DFT results

Sc at the Σ5 (001) twist grain boundary in fcc Cu, one solute atom per 0.64 nm²
functional: r2SCAN
remark: not checked against measurements; may depend strongly on the coverage
free-surface segregation energy, ΔE_seg^FS, relative to substitutional solute in bulk Cu, for the lowest-energy site on either fracture surface (negative = segregation favored): -0.67 eV